## the gas-phase reaction SiCl3OCH(CH2N(CH3)2)(CH3) → SiCl3OC(CH2)(CH3) + HN(CH3)2
rev-vdW-DF2//PBE0-D3(BJ) results
remark: not checked against measurements
heat of reaction, ΔH, at 298 K: 75.6 kJ mol⁻¹

## the gas-phase reaction SiHCl3 + NH3 → SiCl3(NH2) + H2
CCSD(T)//PBE0-D3(BJ) results
ΔrH(298 K): -59.1 kJ mol⁻¹